Computed values

| Formula | System | Functional | Remark | Mixing energy relative to isostructural Al2TeSe and Al2TeS sheets [meV/atom] |
|---|---|---|---|---|
| Al8Te4Se3S | sheet | r2SCAN meta-GGA | doubtful: the cell and its end members may not have kept one structure | -0.679 |